Computed values

[AM05] Ti2TaRh6Pt3 in Pmm2, on the lattice of Ti2TaCo6Pt3: density of states within about 0.4 eV of the Fermi level = 0.449 states/eV per atom
[PBE+D3(BJ)] monoclinic Al3B5N4P4 in Cm, No. 8, ε = -4.5% along [100], all other strain components zero: calculated band gap = 0.00 eV
[LDA] cubic LaFe2 in Fd-3m, No. 227, collinear AFM, moments changing sign from one (001) plane to the next (remark: doubtful: it includes the strain energy of another functional's geometry): energy relative to the ferromagnetic start = 112.7 meV per Fe atom
[rigid-ion Morse (force field)] hexagonal TiSiO4 in P63mc, No. 186, biaxially strained by +1% in the (0001) plane, cell otherwise fixed: energy relative to the unstrained cell = 2.999 meV/atom, mean in-plane stress, positive in tension = 2.393 GPa
[PBE] Ti3GeO8 in Cmmm, -2.4% biaxial strain in the (010) plane: lattice constant a = 6.352 Å, lattice constant b = 6.573 Å, lattice constant c = 5.774 Å, density = 4.742 g/cm³, mean distance to the nearest neighbour = 1.907 Å, shortest distance from Ge to its first shell of neighbours = 1.896 Å
[vdW-DF-cx] KBaH3 in Pm-3m: volume = 20.4 Å³ per atom
[PBE] orthorhombic MgZn4SeTe4 in Imm2, No. 44, -2.4% strain applied along the [001] axis: longest distance from Mg to its first shell of neighbours = 2.776 Å, mean transverse strain = 0.897 %
[PBE] orthorhombic PtNiCu2Al4 in Pmm2, No. 25, strained +2.25% in shear between [001] and [010]: density of states within about 0.2 eV of the Fermi level = 0.247 states/eV per atom, energy relative to the unstrained cell = 0.387 meV/atom
[PBEsol] zinc-blende ZnS, +1.5% (001) biaxial strain: calculated band gap = 1.95 eV [measured: unstrained ZnS (zincblende, F-43m): band gap = 3.8 eV (direct)]
[rVV10] FeNbTe2Se2 in P-6m2 (remark: without LO-TO splitting): highest zone-center phonon frequency = 260 cm⁻¹
[rev-vdW-DF2] rhombohedral ReTe2 in R3m, No. 160: formation energy = 0.21 eV per atom
[PBE0@PBE] monoclinic YGaAl4N6 in Cm, No. 8, biaxially strained by +1% in the (001) plane, cell otherwise fixed: calculated band gap = 4.52 eV
[HSE06@PBE] rhombohedral SbI3 in R-3, No. 148, biaxially strained by +3% in the (0001) plane, cell otherwise fixed: calculated band gap = 2.58 eV [measured: unstrained SbI3 (R-3): band gap = 2.2 eV]
[PBE] ordered In0.75Ga0.25Se, 2D form, +4.8% in-plane uniaxial strain perpendicular to the shortest lattice vector (remark: doubtful): hole mass (harmonic mean over directions) = 2.188 m_e
[PET-MAD-S 1.6 (machine-learned potential)] Mg2TiSiO6 in R3, +0.8% biaxial strain in the (10-10) plane: energy relative to the unstrained cell = 1.414 meV/atom, mean in-plane stress, positive in tension = 2.887 GPa
[vdW-DF-C09] cubic Au3Cd in Pm-3m, No. 221: density of states within about 0.2 eV of the Fermi level = 0.298 states/eV per atom